First-principles data

(100)-oriented wurtzite-derived orthorhombic zinc tin nitride surface (#33), 8.8 Å film | PET-OMat-S (machine-learned potential) | surface formation energy: 1.3 J/m²